{"formula": "titanium aluminide", "sg": "P4/nmm, No. 129", "case": "+1% uniaxial strain along [110]", "xc": "RPBE", "theoretical energy band gap [eV]": 0.00, "experimental value": "unstrained TiAl (phase not stated): band gap 0 eV (metallic, no gap)"}
{"formula": "InGa3Te4", "sg": "P3m1", "xc": "PBE+D3(BJ)", "theoretical energy band gap [eV]": 0.20}